compound; functional; remark; reaction energy of formation from solid ruthenium, gaseous CH₄ and gaseous H₂ [eV]
Ru(CH₂CHCH₂)(CH₂CCH₂) adsorbed on the Ru(0001) surface; RPBE//rev-vdW-DF2; the same calculation in rev-vdW-DF2 missed its lab check; 7.51